DFT results

formula  system  functional  remark  decimal log of the ratio of uptake rates on TiN(100) and on SiO2 at 150 °C  decimal log of the ratio of uptake rates on TiN(100) and on SiO2 at 250 °C  decimal log of the ratio of uptake rates on TiN(100) and on SiO2 at 350 °C
uncovered TiN(100) compared with amorphous SiO2 having an OH density of 4.1 nm⁻²  initial uptake of tetrakis(dimethylamido)molybdenum after the inhibitor aniline (100 Pa; a layer with a one-molecule gap in each cell wherever it stays), gas-phase precursor at a pressure of 10 Pa  transition-state theory on optB88-vdW//r²SCAN+rVV10 (no better than guessing on published processes)  r2SCAN+rVV10 missed its lab check on sticking probabilities; first steps on ideal surfaces, not a film's selectivity; one patch of a glass that a learned potential made; the slab has a lower form; this approach missed its lab check on selectivity; uptake on SiO2 may be too high; uptake on TiN(100) is rough  -19.9  -18.1  -16.9